Computed values

- La2WO6 (space group Pbca): r2SCAN+rVV10 density ρ 7.47 g/cm3, cohesive energy of the solid 7.07 eV per atom
- ZrNSe (space group P2$_{1}$/m): r2SCAN+rVV10 density ρ 5.05 g/cm3, formation energy with respect to competing phases 218 meV/atom, cohesive energy of the solid 5.91 eV per atom